First-principles data

- NaLiNpO4 (sodium lithium neptunium oxide) (Imma): r2SCAN shifted to the HSE06 gap E_onset (direct absorption, α = 1/μm) 4.36 eV, calculated energy difference ΔE (absorption onset minus band gap) 0.77 eV, E_onset (direct absorption, α = 10/μm) 4.88 eV, absorption coefficient at 589 nm from direct transitions 0.00 per μm, limiting efficiency of a 0.5-micrometre-thick solar cell based on the direct absorption spectrum 0.2 %
- Sr-Fe-Al compound SrFeAl9 (P6_3/mmc): r2SCAN real part ε_1 of the complex permittivity for 633 nm light -4.2, absorptive part ε_2 of the complex permittivity for 633 nm light 30
- Sc-Ni-Al compound ScNi2Al4 (Pnma): r2SCAN DOS at the Fermi level 0.39 per eV per atom
- Ca-Au-Ga-Al compound CaAuGaAl (Amm2): r2SCAN principal component of the electric field gradient at the gallium site 2.38 ×10²¹ V/m², asymmetry parameter η of the Ga EFG tensor 0.84, magnitude of C_Q(Ga) 9.85 MHz, max. NQR freq. (Ga) 5.48 MHz, principal component of the electric field gradient at the aluminum site 1.51 ×10²¹ V/m², asymmetry parameter η of the Al EFG tensor 0.88
- Ba2SrTe3 (barium strontium telluride) (P-3m1): r2SCAN+rVV10 magnitude of C_Q(Sr) 5.10 MHz, max. NQR freq. (Sr) 0.850 MHz
- Mg-Ni-Rh-In compound Mg3Ni2RhIn3 (P-62m): r2SCAN cell volume per atom 17.0 Å³ per atom
- Sc2TiRh3 (P4/mmm): r2SCAN unscreened plasma frequency 4.40 eV, v_F,rms 4.15 ×10⁵ m/s, ρ_0 × λ 11.4 ×10⁻¹⁶ Ω m², minimum unscreened plasma frequency 3.72 eV, ω_p,max 5.52 eV, best-axis ρλ 7.94 ×10⁻¹⁶ Ω m²
- Au5In3 (Cmcm): r2SCAN electronic density of states N(E_F) with SO coupling 0.28 per eV per atom